First-principles data

formula	case	theory	remark	result
a shorted capacitor of polar (Pca21) HfO2 (001) between B-ended TiB2(0001) electrodes	8 cation planes thick, AlB2-type TiB2 strained to fit the film, abrupt single-domain model, polarization counted from cubic fluorite	RPBE on r2SCAN+rVV10 geometries	the same calculation in r2SCAN+rVV10 missed its lab check; includes any change in the interface's bonding	ferroelectric modulation of the electron barrier height (polarisation away from minus towards the electrode) -0.49 eV
wurtzite AlN(0001) thin-film capacitor with its top and bottom Ta(110) electrodes shorted together	single-domain slab with 8 cation planes, bcc tantalum strained to fit it, atomically abrupt interfaces	PBEsol on r2SCAN+rVV10 geometries	the same calculation in r2SCAN+rVV10 missed its lab check; includes any change in the interface's bonding	ferroelectric modulation of the electron barrier height (polarisation away from minus towards the electrode) -0.54 eV
(0001)-oriented wurtzite-type AlN between Ru(0001) electrodes at zero bias	10 cation planes thick, hcp Ru strained to fit the film, abrupt single-domain model	r2SCAN+rVV10	this method missed its lab check; sensitive to the k-mesh; includes any change in the interface's bonding	ferroelectric modulation of the electron barrier height (polarisation away from minus towards the electrode) -0.18 eV; electron barrier change ΔΦ_n upon switching, scaled to the thick-film limit (polarization away from the electrode minus toward it) -0.17 eV; effective screening length of the metal–ferroelectric interface -0.006 Å
orthorhombic (Pca2_1) HfO₂(111) ferroelectric capacitor with N-terminated WN(0001) electrodes at zero bias	6 cation layers thick, NiAs-type WN strained to match the film, abrupt interfaces, single domain, polarization referenced to cubic fluorite	RPBE on r2SCAN+rVV10 geometries	the same calculation in r2SCAN+rVV10 missed its lab check; the electrode is strained by up to 5.0%; an electrode reconstructed; includes any change in the interface's bonding	ferroelectric modulation of the electron barrier height (polarisation away from minus towards the electrode) -0.82 eV
P4mm PbTiO₃(001) slab between two RuO₂-terminated SrRuO₃(001) electrodes held at the same potential	9 cation layers, PbO-terminated, cubic perovskite SrRuO₃ strained to match the film, abrupt interfaces, single domain	PBEsol with a finer k-mesh on r2SCAN+rVV10 geometries	the same calculation in r2SCAN+rVV10 missed its lab check; the film is so thin that its interfaces distort its middle; a band edge may be pinned at the Fermi level; includes any change in the interface's bonding	ferroelectric modulation of the electron barrier height (polarisation away from minus towards the electrode) 0.55 eV
polar o-phase (Pca21) Hf₀.₅Zr₀.₅O₂(001) with TiN(110) top and bottom contacts shorted together	cation-ordered monodomain film of 8 cation layers, rocksalt TiN electrodes strained to the film lattice, sharp interfaces, P relative to cubic fluorite	PBEsol with a finer k-mesh on r2SCAN+rVV10 geometries	the same calculation in r2SCAN+rVV10 missed its lab check; includes any change in the interface's bonding	ferroelectric modulation of the electron barrier height (polarisation away from minus towards the electrode) 1.02 eV
a shorted capacitor of tetragonal (P4mm) BaTiO3 (001) between SrO-ended SrRuO3(001) electrodes	17 cation planes thick, ending in TiO2, at -3% biaxial strain, cubic perovskite SrRuO3 strained to fit the film, abrupt single-domain model	LDA on r2SCAN+rVV10 geometries	the same calculation in r2SCAN+rVV10 missed its lab check; sensitive to spin; carriers spilled into the film in r2SCAN+rVV10, so barriers and fields reflect a pinned band edge, not the interface; includes any change in the interface's bonding	ferroelectric modulation of the electron barrier height (polarisation away from minus towards the electrode) 1.27 eV
a shorted capacitor of polar (Pca21) ZrO2 (001) between V(110) electrodes	8 cation planes thick, bcc V strained to fit the film, abrupt single-domain model, polarization counted from cubic fluorite	spin-polarized r2SCAN+rVV10 on geometries relaxed without spin	the same calculation in r2SCAN+rVV10 missed its lab check; a band edge is near the Fermi level in r2SCAN+rVV10, so carriers may spill into the film; includes any change in the interface's bonding	ferroelectric modulation of the electron barrier height (polarisation away from minus towards the electrode) 0.63 eV
short-circuited Ru(0001)/Hf₀.₅Zr₀.₅O₂(111)/Ru(0001) capacitor with a polar Pca2_1 film	6 cation planes thick, ordered alloy, hcp Ru strained to fit the film, abrupt single-domain model, polarization counted from cubic fluorite, with 1/4 O removed for each outermost cation at its top interface, at the bottom electrode	r2SCAN+rVV10	this method missed its lab check; includes any change in the interface's bonding	ferroelectric modulation of the electron barrier height (polarisation away from minus towards the electrode) -0.24 eV; electron barrier change ΔΦ_n upon switching, scaled to the thick-film limit (polarization away from the electrode minus toward it) -0.22 eV; effective screening length of the metal–ferroelectric interface -0.031 Å
shorted capacitor of wurtzite Al0.67Sc0.33N (0001) on Pt(111) and under Ti-ended TiN(111)	8 cation planes thick, ordered alloy with zigzag chains of the rarer cation, fcc Pt and rock-salt TiN strained to fit the film, abrupt single-domain model, at the bottom electrode	LDA on r2SCAN+rVV10 geometries	the same calculation in r2SCAN+rVV10 missed its lab check; the top electrode is strained by up to 5.6%; includes any change in the interface's bonding	ferroelectric modulation of the electron barrier height (polarisation away from minus towards the electrode) -0.34 eV
wurtzite Al₀.₆₇Sc₀.₃₃N(0001) thin-film capacitor with its top and bottom Al(111) electrodes shorted together	8 cation planes thick, ordered alloy with zigzag chains of the rarer cation, fcc Al strained to fit the film, abrupt single-domain model, with 1 N added for each outermost cation at its top interface, at the bottom electrode	LDA on r2SCAN+rVV10 geometries	the same calculation in r2SCAN+rVV10 missed its lab check; an electrode reconstructed; a band edge is near the Fermi level in r2SCAN+rVV10, so carriers may spill into the film; includes any change in the interface's bonding	ferroelectric modulation of the electron barrier height (polarisation away from minus towards the electrode) -0.22 eV
wurtzite-phase Al₀.₆₇Sc₀.₃₃N (0001) layer between two grounded Rh-terminated RhAl (001) contacts	abrupt-interface single-domain slab with 8 cation planes, minority cations forming ordered zigzag chains, film lattice imposed in plane on CsCl-type RhAl	r2SCAN+rVV10	this method missed its lab check; the electrode is strained by up to 5.3%; includes any change in the interface's bonding	ferroelectric modulation of the electron barrier height (polarisation away from minus towards the electrode) 0.94 eV; electron barrier change ΔΦ_n upon switching, scaled to the thick-film limit (polarization away from the electrode minus toward it) 1.02 eV; effective screening length of the metal–ferroelectric interface 0.043 Å
shorted metal-insulator-metal capacitor with RhAl(110) electrodes and a wurtzite AlN(0001) dielectric	8-cation-plane slab, RhAl in the CsCl structure epitaxially strained to the slab, atomically abrupt contacts, no domain walls	RPBE on r2SCAN+rVV10 geometries	the same calculation in r2SCAN+rVV10 missed its lab check; the electrode is strained by up to 6.4%; sensitive to the k-mesh; includes any change in the interface's bonding	ferroelectric modulation of the electron barrier height (polarisation away from minus towards the electrode) 0.15 eV
a shorted capacitor of tetragonal (P4mm) KNbO3 (001) between Ir(001) electrodes	17 cation planes thick, ending in KO, fcc Ir strained to fit the film, abrupt single-domain model	TASK on r2SCAN+rVV10 geometries	the same calculation in r2SCAN+rVV10 missed its lab check; carriers spilled into the film in r2SCAN+rVV10, so barriers and fields reflect a pinned band edge, not the interface; includes any change in the interface's bonding	ferroelectric modulation of the electron barrier height (polarisation away from minus towards the electrode) 0.62 eV
wurtzite AlN(0001) thin-film capacitor with its top and bottom Pt(111) electrodes shorted together	idealized single-domain stack with sharp interfaces, film of 12 cation planes, its in-plane lattice imposed on cubic close-packed Pt	TASK on r2SCAN+rVV10 geometries	the same calculation in r2SCAN+rVV10 missed its lab check; an electrode reconstructed; includes any change in the interface's bonding	ferroelectric modulation of the electron barrier height (polarisation away from minus towards the electrode) 0.06 eV
wurtzite Al₀.₆₇Sc₀.₃₃N(0001) thin-film capacitor with its top and bottom W(110) electrodes shorted together	8 cation layers thick, ordered alloy with zigzag minority-cation chains, bcc W strained to match the film, abrupt interfaces, single domain	PBEsol with a finer k-mesh on r2SCAN+rVV10 geometries	the same calculation in r2SCAN+rVV10 missed its lab check; includes any change in the interface's bonding	ferroelectric modulation of the electron barrier height (polarisation away from minus towards the electrode) -0.46 eV
a shorted capacitor of wurtzite Al0.67Sc0.33N (0001) between Ti-ended TiN(111) electrodes	8 cation planes thick, ordered alloy with zigzag chains of the rarer cation, rock-salt TiN strained to fit the film, single domain, with 1/3 N added for each outermost cation at its top interface, at the bottom electrode	spin-polarized r2SCAN+rVV10 on geometries relaxed without spin	the same calculation in r2SCAN+rVV10 missed its lab check; the electrode is strained by up to 5.6%; an interface reacted; carriers spilled into the film in r2SCAN+rVV10, so barriers and fields reflect a pinned band edge, not the interface; includes any change in the interface's bonding	ferroelectric modulation of the electron barrier height (polarisation away from minus towards the electrode) -1.14 eV
P4mm KNbO₃(001) slab between two IrO₂-terminated SrIrO₃(001) electrodes held at the same potential	17 cation layers, KO-terminated, cubic perovskite SrIrO₃ strained to match the film, abrupt interfaces, single domain	spin-polarized r2SCAN+rVV10 on geometries relaxed without spin	the same calculation in r2SCAN+rVV10 missed its lab check; sensitive to spin; includes any change in the interface's bonding	ferroelectric modulation of the electron barrier height (polarisation away from minus towards the electrode) 0.94 eV
short-circuited Pt(001)/PbTiO₃(001)/Pt(001) capacitor with a tetragonal P4mm film	17 cation planes thick, ending in PbO, fcc Pt strained to fit the film, abrupt single-domain model	TASK on r2SCAN+rVV10 geometries	the same calculation in r2SCAN+rVV10 missed its lab check; includes any change in the interface's bonding	ferroelectric modulation of the electron barrier height (polarisation away from minus towards the electrode) 0.51 eV
wurtzite Al₀.₆₇Sc₀.₃₃N(0001) thin-film capacitor with its top and bottom Pt(111) electrodes shorted together	8 cation planes thick, ordered alloy with zigzag chains of the rarer cation, fcc Pt strained to fit the film, single domain, with 1 N added for each outermost cation at its top interface, at the bottom electrode	r2SCAN+rVV10	this method missed its lab check; an interface reacted; includes any change in the interface's bonding	ferroelectric modulation of the electron barrier height (polarisation away from minus towards the electrode) -0.36 eV; electron barrier change ΔΦ_n upon switching, scaled to the thick-film limit (polarization away from the electrode minus toward it) -0.37 eV; effective screening length of the metal–ferroelectric interface -0.015 Å
short-circuited Al(001)/PbTiO₃(001)/Al(001) capacitor with a tetragonal P4mm film	17 cation planes thick, ending in TiO2, fcc Al strained to fit the film, abrupt single-domain model	spin-polarized r2SCAN+rVV10 on geometries relaxed without spin	the same calculation in r2SCAN+rVV10 missed its lab check; sensitive to the k-mesh; carriers spilled into the film in r2SCAN+rVV10, so barriers and fields reflect a pinned band edge, not the interface; includes any change in the interface's bonding	ferroelectric modulation of the electron barrier height (polarisation away from minus towards the electrode) 0.11 eV
RhAl(001)/KNbO₃(001)/RhAl(001) capacitor (P4mm film, Rh-terminated electrodes) under short-circuit boundary conditions	17-cation-layer film, NbO₂ termination, CsCl-structured RhAl strained to the film lattice, abrupt monodomain model	LDA on r2SCAN+rVV10 geometries	the same calculation in r2SCAN+rVV10 missed its lab check; the electrode is strained by up to 5.6%; sensitive to the k-mesh; carriers spilled into the film in r2SCAN+rVV10, so barriers and fields reflect a pinned band edge, not the interface; includes any change in the interface's bonding	ferroelectric modulation of the electron barrier height (polarisation away from minus towards the electrode) 0.34 eV
a shorted capacitor of polar (Pca21) Hf0.5Zr0.5O2 (001) between W(110) electrodes	8 cation planes thick, ordered alloy, bcc W strained to fit the film, abrupt single-domain model, polarization counted from cubic fluorite, with 1/2 O removed and 1/2 N added for each outermost cation at its top interface, at the top electrode	PBEsol on r2SCAN+rVV10 geometries	the same calculation in r2SCAN+rVV10 missed its lab check; includes any change in the interface's bonding	ferroelectric modulation of the electron barrier height (polarisation away from minus towards the electrode) 0.42 eV
shorted metal-insulator-metal capacitor with WSi₂(110) electrodes and a wurtzite AlN(0001) dielectric	8 cation planes thick, tetragonal WSi2 strained to fit the film, abrupt single-domain model	TASK on r2SCAN+rVV10 geometries	the same calculation in r2SCAN+rVV10 missed its lab check; an electrode reconstructed; includes any change in the interface's bonding	ferroelectric modulation of the electron barrier height (polarisation away from minus towards the electrode) -0.34 eV
wurtzite-phase AlN (0001) layer between two grounded O-terminated IrO₂ (101) contacts	8 cation layers, rutile IrO₂ strained to match the film, single-domain state	RPBE on r2SCAN+rVV10 geometries	the same calculation in r2SCAN+rVV10 missed its lab check; an electrode reconstructed; an interface reacted; includes any change in the interface's bonding	ferroelectric modulation of the electron barrier height (polarisation away from minus towards the electrode) 0.35 eV
a shorted capacitor of wurtzite Al0.67Sc0.33N (0001) between Ta-ended TaN(111) electrodes	8 cation planes thick, ordered alloy with zigzag chains of the rarer cation, rock-salt TaN strained to fit the film, abrupt single-domain model	r2SCAN+rVV10	this method missed its lab check; the electrode is strained by up to 5.4%; a band edge is near the Fermi level in r2SCAN+rVV10, so carriers may spill into the film; includes any change in the interface's bonding	ferroelectric modulation of the electron barrier height (polarisation away from minus towards the electrode) 0.73 eV; electron barrier change ΔΦ_n upon switching, scaled to the thick-film limit (polarization away from the electrode minus toward it) 0.78 eV; effective screening length of the metal–ferroelectric interface 0.033 Å
short-circuited Pt(001)/BaTiO₃(001)/Pt(001) capacitor with a tetragonal P4mm film	17 cation planes thick, ending in TiO2, fcc Pt strained to fit the film, abrupt single-domain model	LDA on r2SCAN+rVV10 geometries	the same calculation in r2SCAN+rVV10 missed its lab check; carriers spilled into the film in r2SCAN+rVV10, so barriers and fields reflect a pinned band edge, not the interface; includes any change in the interface's bonding	ferroelectric modulation of the electron barrier height (polarisation away from minus towards the electrode) 0.50 eV
a shorted capacitor of tetragonal (P4mm) BaTiO3 (001) between NiO2-ended LaNiO3(001) electrodes	17 cation planes thick, ending in BaO, cubic perovskite LaNiO3 strained to fit the film, abrupt single-domain model	PBEsol on r2SCAN+rVV10 geometries	the same calculation in r2SCAN+rVV10 missed its lab check; sensitive to spin; a band edge is near the Fermi level in r2SCAN+rVV10, so carriers may spill into the film; includes any change in the interface's bonding	ferroelectric modulation of the electron barrier height (polarisation away from minus towards the electrode) 0.52 eV
short-circuited Re(0001)/ZrO₂(001)/Re(0001) capacitor with a polar Pca2_1 film	single-domain film of 8 cation planes, atomically sharp contacts to hcp rhenium strained to match it, polarization with respect to the cubic fluorite phase	LDA on r2SCAN+rVV10 geometries	the same calculation in r2SCAN+rVV10 missed its lab check; the electrode is strained by up to 6.0%; includes any change in the interface's bonding	ferroelectric modulation of the electron barrier height (polarisation away from minus towards the electrode) -0.50 eV
a shorted capacitor of polar (Pca21) ZrO2 (111) between Mo-ended MoN(0001) electrodes	6 cation planes thick, NiAs-type MoN strained to fit the film, abrupt single-domain model, polarization counted from cubic fluorite	r2SCAN+rVV10	this method missed its lab check; includes any change in the interface's bonding	ferroelectric modulation of the electron barrier height (polarisation away from minus towards the electrode) 0.21 eV; electron barrier change ΔΦ_n upon switching, scaled to the thick-film limit (polarization away from the electrode minus toward it) 0.24 eV; effective screening length of the metal–ferroelectric interface 0.033 Å
a shorted capacitor of polar (Pca21) ZrO2 (001) between Hf-ended HfN(111) electrodes	8 cation planes thick, rock-salt HfN strained to fit the film, abrupt single-domain model, polarization counted from cubic fluorite	PBEsol with a finer k-mesh on r2SCAN+rVV10 geometries	the same calculation in r2SCAN+rVV10 missed its lab check; a band edge is near the Fermi level in r2SCAN+rVV10, so carriers may spill into the film; includes any change in the interface's bonding	ferroelectric modulation of the electron barrier height (polarisation away from minus towards the electrode) 0.60 eV
RhAl(001)/BaTiO₃(001)/RhAl(001) capacitor (P4mm film, Rh-terminated electrodes) under short-circuit boundary conditions	17-cation-layer film, BaO termination, CsCl-structured RhAl strained to the film lattice, abrupt monodomain model	r2SCAN+rVV10	this method missed its lab check; the electrode is strained by up to 5.7%; includes any change in the interface's bonding	ferroelectric modulation of the electron barrier height (polarisation away from minus towards the electrode) -0.04 eV; electron barrier change ΔΦ_n upon switching, scaled to the thick-film limit (polarization away from the electrode minus toward it) -0.04 eV; effective screening length of the metal–ferroelectric interface -0.006 Å